Simulation summary

| crystal | symmetry | system | theory | remark | result |
|---|---|---|---|---|---|
| Ti3MoCo2Si2Ge | Pm | - | HSE12 | - | calculated E_gap 0.0 eV |
| Ti2Pt8Zn3InGa2 | I4/mmm, no. 139 | - | PET-OMat-S (machine-learned potential) | - | lowest optical phonon frequency at Γ (imaginary shown as negative) 39.57 cm-1 |
| Ca3Al3Ge2NbO14 | P321, no. 150 | - | MACE-MPA-0 (machine-learned potential) | - | G_VRH 38.57 GPa; Hill-averaged Young's modulus 102.3 GPa; C11 134.1 GPa; C12 71.62 GPa; C13 69.75 GPa; C33 209.7 GPa |
| cadmium indium manganese sulfide (Cd2In3MnS8) | R-3m, no. 166 | - | MS2 | - | D(E) averaged from about 0.4 eV below to about 0.4 eV above E_F 0.144 states/eV per atom; spin polarization P close to the Fermi level 99.92 %; largest atomic spin magnetic moment 3.769 μB |
| magnesium cadmium zinc sulfide (Mg2CdZnS4) | P3m1, no. 156 | - | PBEsol | without LO-TO splitting | highest optical phonon frequency at Γ 381 cm-1 |
| YNi4Ga2Al | R-3m | - | MS-PBEl | - | D(E) averaged from about 0.2 eV below to about 0.2 eV above E_F 0.450 states/eV per atom |
| manganese iron germanide (MnFe6Ge6) | P6/mmm, no. 191 | uniaxially strained by -2% along [11-20] | PBEsol | - | calculated E_gap 0.0 eV |
| MgMnCoPt | P-43m | - | HSE12 | - | D(E) averaged from about 0.4 eV below to about 0.4 eV above E_F 0.371 states/eV per atom; spin polarization P close to the Fermi level -41.49 %; largest atomic spin magnetic moment 3.996 μB |